First-principles data

NaCu3F7 in C2/c, monoclinic, T = 300 K / r2SCAN meta-GGA / lattice thermal conductivity along the a axis within a single 100 nm grain 1.8 W/mK / phonon thermal conductivity in the b direction inside one 100 nm grain 1.1 W/mK / single-grain lattice thermal conductivity κ_l (c axis, 100 nm grain) 2.1 W/mK